Calculated properties

Compound, Symmetry, Functional, Calculated Eg^dir [eV]
tetragonal MgBeTe2, "I-42d, #122", HSE06 hybrid DFT, 2.86